Simulation summary

Task: estimate the DFT-r2SCAN result for NiCo2Li (Immm).
Answer: K_0 114 GPa

Q: What does DFT-HSE06 give for Y2ThSiON4 (Fmm2)?
A: The calculated E_gap is 2.66 eV.